{"formula": "NaMn(SeO4)2", "sg": "C2/m", "xc": "r2SCAN", "net magnetization [μB/atom]": 0.00}
{"formula": "YFeTeO6", "sg": "P-31c", "xc": "r2SCAN+U", "net magnetization [μB/atom]": 0.00}
{"formula": "YMoO4", "sg": "C2/c", "xc": "r2SCAN+U", "net magnetization [μB/atom]": 0.00}
{"formula": "MgMnTi2O6", "sg": "R3", "xc": "r2SCAN+U", "net magnetization [μB/atom]": 0.00}
{"formula": "CuFeP2O7", "sg": "P1", "xc": "r2SCAN+U", "net magnetization [μB/atom]": 0.00}
{"formula": "SrBiRhO6", "sg": "P-31c", "xc": "r2SCAN", "net magnetization [μB/atom]": 0.00}
{"formula": "Zn2GaV3O8", "sg": "R-3", "xc": "r2SCAN+U", "net magnetization [μB/atom]": 0.00}
{"formula": "Mg2CrN3", "sg": "Cmc21", "xc": "r2SCAN", "net magnetization [μB/atom]": 0.17}
{"formula": "CuAlCr4Se8", "sg": "F-43m", "xc": "r2SCAN", "net magnetization [μB/atom]": 0.86}
{"formula": "EuMgH4", "sg": "Cmc21", "xc": "r2SCAN", "net magnetization [μB/atom]": 1.17}
{"formula": "Sc2V4O9", "sg": "P2/c", "xc": "r2SCAN+U", "net magnetization [μB/atom]": 0.00}
{"formula": "CeN", "sg": "Fm-3m", "xc": "r2SCAN", "net magnetization [μB/atom]": 0.34}
{"formula": "Ag3FeV2O8", "sg": "C2/c", "xc": "r2SCAN+U", "net magnetization [μB/atom]": 0.00}
{"formula": "L12 Mn3Ge", "xc": "r2SCAN", "net magnetization [μB/atom]": 0.00, "measured": "Mn3Ge (D0_22, I4/mmm): saturation moment per atom 0.23 μB (298 K, composition Mn3.4Ge)"}
{"formula": "CaMg30VO32", "sg": "P4/mmm", "xc": "r2SCAN+U", "net magnetization [μB/atom]": 0.05}
{"formula": "CuPdF4", "sg": "P21/c", "xc": "r2SCAN", "net magnetization [μB/atom]": 0.17}